First-principles data

formula  space group  system  theory  mean separation ⟨d⟩ between platinum and its 10 closest neighbors [Å]
Ta2Nb2FePt  Cmmm, orthorhombic  2:2 superlattice  DFT (r2SCAN)  2.692